Calculated properties

amorphous TiO2 with 4.1 OH per nm², reaction HfCp(NMe2)3 → Hf(C5H5)(NMe2)2* + NMe2* (HfCp(NMe2)3 = (cyclopentadienyl)tris(dimethylamido)hafnium), 1.46 nm² cell by r2SCAN+rVV10 (remark: one patch of a glass that a learned potential made) → r(Hf–O) for the bond formed, product structure 2.07 Å, r(N–Ti) for the bond formed, product structure 1.91 Å
hydroxylated α-cristobalite SiO<sub>2</sub>(101) with 4.9 single silanols per nm², reaction Si-O-H* + HfCl4 → Si-O-HfCl3* + HCl (next cycle's ligand exchange; following O-H* + SiCl4 → O-SiCl3* + HCl and then O-SiCl3* + H2O → O-SiCl2(OH)* + HCl and then O-SiCl2(OH)* + H2O → O-SiCl(OH)2* + HCl and then O-SiCl(OH)2* + H2O → O-Si(OH)3* + HCl; the grafted Si is bonded to one O of the surface), A = 1.63 nm² per surface cell by r2SCAN+rVV10 → d_Hf-O (new bond, final state) 1.90 Å